First-principles data

diamond (C), pair made of substitutional S and substitutional S (SC–SC), charge +1, spin 1/2, about C2h symmetry, nucleus: C with 4 C at 1.54 to 1.58 Å, 2.62 Å from the atom with the most spin, mean of 4 alike by DD-PBE0 on HSE06 geometries => isotropic ¹³C hyperfine coupling constant 8.51 MHz, dipolar part of the ¹³C hyperfine interaction, (A∥ − A_iso)/2 0.53 MHz, Voronoi spin population of the atom 0.002 electrons
4H-SiC, pair made of a P substitutional on C and a Mg substitutional on Si (PC–MgSi), 4H polytype, charge +2, spin 3/2, on the quasi-cubic site of C and the quasi-cubic site of Si, about C3v symmetry, nucleus: C with 4 Si at 1.85 to 1.89 Å, 2.97 Å from the atom with the most spin, mean of 6 alike by DD-PBE0 on HSE06 geometries => isotropic ¹³C hyperfine coupling constant 1.02 MHz, dipolar part of the ¹³C hyperfine interaction, (A∥ − A_iso)/2 0.88 MHz, Voronoi spin population of the atom 0.022 electrons